Calculated properties

Crystal, Symmetry, Theory, Result
Ba3ZnU2O9, P-3m1, HSE06, highest U on-site moment magnitude within atom-centered spheres 0.86 μB
Ag2HgGeTeSe3, Cm, HSE06 + SOC, CBM effective mass 0.09 m₀
LaTm3S6, P21/m, r2SCAN, formation energy per atom -2.46 eV atom⁻¹
NaGaSbH, P3m1, r²SCAN shifted to the HSE06 gap, n_o(589 nm) 3.86; refractive index n_c at 589 nm 2.69